Calculated properties

At the PET-OMat-S (machine-learned potential) level, Sc2HfZr5N8 in I4/mmm shows a Voigt–Reuss–Hill shear modulus of 149.9 GPa, an aggregate Young's modulus Y (VRH) of 369.2 GPa, a largest normal-mode wavenumber at the simulation cell's Brillouin-zone center of 525.6 cm-1, an excess enthalpy over a mechanical mixture of Pm-3m ScZr3N4 and Pm-3m ScHf3N4 of -2.303 meV atom⁻¹, a VRH Poisson's ratio of 0.232 and a longitudinal wave velocity of the polycrystalline aggregate of 7.672 km/s. According to PET-MAD-S 1.6 (machine-learned potential), tetragonal PdCuSn in I4/mmm has a Voigt–Reuss–Hill shear modulus of 34.63 GPa, an aggregate Young's modulus Y (VRH) of 94.07 GPa, a single-crystal elastic constant C11 of 138.6 GPa, a single-crystal elastic constant C12 of 89.76 GPa, a single-crystal elastic constant C13 of 96.38 GPa and a single-crystal elastic constant C33 of 154.7 GPa. At the MACE-MPA-0 (machine-learned potential) level, orthorhombic Pu2Pt in Pnma shows a Voigt–Reuss–Hill shear modulus of 9.63 GPa, an aggregate Young's modulus Y (VRH) of 27.66 GPa, a VRH Poisson's ratio of 0.436, a longitudinal wave velocity of the polycrystalline aggregate of 2.360 km/s, an aggregate shear-wave velocity V_S of 0.793 km/s and a Θ_D (elastic) of 92.21 K. According to vdW-DF-cx, monoclinic ordered Cs0.5Rb0.5HBrCl in C2 has a Voigt–Reuss–Hill shear modulus of 5.45 GPa, an aggregate Young's modulus Y (VRH) of 14.40 GPa, a largest normal-mode wavenumber at the simulation cell's Brillouin-zone center of 1203 cm-1, an excess enthalpy over a mechanical mixture of I422 CsRbH2Cl4 and I422 CsRbH2Br4 of 1.187 meV atom⁻¹, a VRH Poisson's ratio of 0.321 and a longitudinal wave velocity of the polycrystalline aggregate of 2.569 km/s. At the MACE-MPA-0 (machine-learned potential) level, monoclinic ordered Mg0.5Zn0.5SnP2O8 in C2/m shows a Voigt–Reuss–Hill shear modulus of 49.95 GPa, an aggregate Young's modulus Y (VRH) of 120.2 GPa, a largest normal-mode wavenumber at the simulation cell's Brillouin-zone center of 1148 cm-1, an excess enthalpy over a mechanical mixture of C2/m MgSnP2O8 and C2/m ZnSnP2O8 of 1.308 meV atom⁻¹, a VRH Poisson's ratio of 0.204 and a longitudinal wave velocity of the polycrystalline aggregate of 5.779 km/s. At the SevenNet-0 (machine-learned potential) level, monoclinic La2Cd3Ga2 in C2/m shows a Voigt–Reuss–Hill shear modulus of 12.92 GPa, an aggregate Young's modulus Y (VRH) of 35.92 GPa, a largest normal-mode wavenumber at the simulation cell's Brillouin-zone center of 124.4 cm-1, a VRH Poisson's ratio of 0.390, a longitudinal wave velocity of the polycrystalline aggregate of 3.163 km/s and an aggregate shear-wave velocity V_S of 1.343 km/s. At the PET-MAD-S 1.6 (machine-learned potential) level, Tl2CdGeS4 in I-42m shows a Voigt–Reuss–Hill shear modulus of 11.65 GPa, an aggregate Young's modulus Y (VRH) of 30.99 GPa, a single-crystal elastic constant C11 of 48.71 GPa, a single-crystal elastic constant C12 of 15.49 GPa, a single-crystal elastic constant C13 of 16.58 GPa and a single-crystal elastic constant C33 of 89.85 GPa. According to SevenNet-0 (machine-learned potential), tetragonal Au5Ag4Zn in P4/mmm has a Voigt–Reuss–Hill shear modulus of 9.69 GPa, an aggregate Young's modulus Y (VRH) of 28.21 GPa, a single-crystal elastic constant C11 of 114.3 GPa, a single-crystal elastic constant C12 of 101.1 GPa, a single-crystal elastic constant C13 of 99.79 GPa and a single-crystal elastic constant C33 of 121.5 GPa.